formula & symmetry & theory & electron band mass [m_e] \\
\hline
TaLaPb$_2$O$_6$ & Pmm2 & GGA-PBEsol & 0.40 \\